Calculated properties

Compound & Symmetry & System & Theory & Near-Fermi-level density of states (DOS, window half-width ≈ 0.2 eV) [states/eV per atom] & E_strain [meV/atom] & Half-trace of the in-plane stress tensor (compression negative) [GPa] \\
\hline
Ta2MoVC4 & C2/m, #12 & under biaxial strain of -1% in the (001) plane & r2SCAN & 0.340 & 4.597 & -7.208 \\